Simulation summary

1. Al3La5Ca (P63/mcm): r2SCAN formation energy from the elements -0.29 eV/atom
2. Al2BeSe4 (I-4): r2SCAN second-order elastic constant C16 0.1 GPa
3. MgGeF4 (C2): r2SCAN+rVV10 mh* (∥ b) 1.4 m₀, hole effective mass at 17° from the c axis 4.5 m₀, effective mass of holes at 17° to the bc-plane normal 15 m₀
4. Ir2CuSi (Fm-3m): r2SCAN shortest Ir–Cu bond length 2.55 Å, shortest Ir–Si bond length 2.55 Å
5. Ir2RhCo (C2/m): r2SCAN (remark: metallic, and in good metals electrons carry most of the heat) ratio of bulk to shear moduli (K/G) 1.70, speed of sound (longitudinal) 5.63 km s⁻¹, shear sound velocity 3.23 km s⁻¹, mean sound speed 3.59 km s⁻¹, Debye temperature θD 449 K, κL,min 1.2 W/m·K
6. MnP3O9 (P-1): HSE06 calculated band gap 3.34 eV
7. Sr(OH)Cl·2H2O (P4/nmm): r2SCAN+rVV10 mh* (ab plane) 6.1 m₀, c-axis hole effective mass 38 m₀
8. Cu6RhNi (Amm2): r2SCAN mean Bader charge on nickel atoms -0.01 e, mean Bader charge on rhodium atoms -0.40 e, mean Bader charge on copper atoms 0.07 e
9. Ge2O3F2 (P-1): r2SCAN 2p orbital population per F atom (occupied states) 5.6, band center ε_2p − E_VBM of occupied F states -4.59 eV
10. Ru3S8 (R-3): r2SCAN lightness in the CIE L*a*b* color space 67, colour parameter a* 0.00, colour coordinate b* -5, C*ab 5
11. Ga3Ru4Zr2 (C2/m): r2SCAN resistivity × MFP, worst axis 54.9 ×10⁻¹⁶ Ω m², transport spin polarisation 17 %
12. SnCu2Pd6 (C2/m): r2SCAN 5p orbital population per Sn atom (occupied states) 2.6, centre of gravity of the occupied Sn 5p states with respect to the Fermi energy -4.35 eV
13. KBr2F11 (I4/mcm): r2SCAN shortest Br–F bond length 1.75 Å, shortest K–F bond length 2.72 Å
14. La2Ni3Zn2 (C2/m): r2SCAN Vzz(La) -2.79 ×10²¹ V/m², EFG asymmetry parameter η at the La site 0.47, La quadrupolar coupling magnitude 13.9 MHz, highest nuclear quadrupole resonance frequency of lanthanum 2.91 MHz, Vzz(Zn) 10.3 ×10²¹ V/m², EFG asymmetry parameter η at the Zn site 0.66
15. ScBaHO2 (P3221): r2SCAN energy above the ground-state hull 0.0 meV per atom, energy of cohesion 5.56 eV/atom, crystal density 4.97 g/cm3
16. ZrHf5 (P-62m): r2SCAN compression modulus 108 GPa